Formula; Space group; System; Functional; Remark; Result
InGaZnO4; P2/m; Tc on Ga's site, with its cations ordered, net spin 1 μB at charge +3 and 2 μB at charge +2; r2SCAN; "one charge would lose its carrier to a band; such values missed their lab check"; "effective harmonic phonon energy of the q = +3 potential energy curve in the +3/+2 configuration coordinate diagram 32 meV; Franck–Condon energy EFC in final charge state +2, from the ground-state geometry of initial charge state +3 0.79 eV; SHR in charge state +2, from the geometry of charge state +3 19; effective harmonic phonon energy of the q = +2 potential energy curve in the +3/+2 configuration coordinate diagram 34 meV; PL FWHM (0 K, electron capture, initial charge +3) 0.46 eV"
monoclinic HfO2; P2_1/c; bromine-for-oxygen substitution (BrO), 3-fold Hf-coordinated O site, mean distance 2.08 Å, total magnetic moment 0 μB for q = +5 and 1 μB for q = +4; r2SCAN; "it has rearranged away from the named sites; one charge is never the lowest (negative U); an unsure charge correction; one charge would lose its carrier to a band; such values missed their lab check"; "effective harmonic phonon energy of the q = +5 potential energy curve in the +5/+4 configuration coordinate diagram 45 meV; Franck–Condon energy EFC in final charge state +4, from the ground-state geometry of initial charge state +5 1.96 eV; SHR in charge state +4, from the geometry of charge state +5 71; effective harmonic phonon energy of the q = +4 potential energy curve in the +5/+4 configuration coordinate diagram 25 meV; PL FWHM (0 K, electron capture, initial charge +5) 0.69 eV"
alpha-Al2O3; R-3c; oxygen self-interstitial (O_i), spin-polarized, total moment 2 μB at charge state +2 and 1 μB at charge state +1; r2SCAN; "the same atoms are lower as another defect; the spin is unsure; one charge would lose its carrier to a band; such values missed their lab check"; "effective harmonic phonon energy of the q = +2 potential energy curve in the +2/+1 configuration coordinate diagram 42 meV; Franck–Condon energy EFC in final charge state +1, from the ground-state geometry of initial charge state +2 0.99 eV; SHR in charge state +1, from the geometry of charge state +2 13; effective harmonic phonon energy of the q = +1 potential energy curve in the +2/+1 configuration coordinate diagram 61 meV; PL FWHM (0 K, electron capture, initial charge +2) 0.70 eV"
ordered Hf0.5Zr0.5O2; Pc; yttrium-for-hafnium substitution (YHf), spin magnetic moments of 2 and 1 μB in charge states +1 and 0, respectively, metastable in charge state 0; DD-r²SCAN; "the same atoms are lower as another defect; such values missed their lab check"; "effective harmonic phonon energy of the q = +1 potential energy curve in the +1/0 configuration coordinate diagram 27 meV; Franck–Condon energy EFC in final charge state 0, from the ground-state geometry of initial charge state +1 1.33 eV; SHR in charge state 0, from the geometry of charge state +1 39; effective harmonic phonon energy of the q = 0 potential energy curve in the +1/0 configuration coordinate diagram 29 meV; PL FWHM (0 K, electron capture, initial charge +1) 0.55 eV"
baddeleyite (ZrO2); -; aluminum-for-zirconium substitution (AlZr), spin-polarized, total moment 2 μB at charge state +1 and 1 μB at charge state 0; r2SCAN; "the same atoms are lower as another defect; such values missed their lab check"; "effective harmonic phonon energy of the q = +1 potential energy curve in the +1/0 configuration coordinate diagram 30 meV; Franck–Condon energy EFC in final charge state 0, from the ground-state geometry of initial charge state +1 0.77 eV; SHR in charge state 0, from the geometry of charge state +1 16; effective harmonic phonon energy of the q = 0 potential energy curve in the +1/0 configuration coordinate diagram 38 meV; PL FWHM (0 K, electron capture, initial charge +1) 0.45 eV"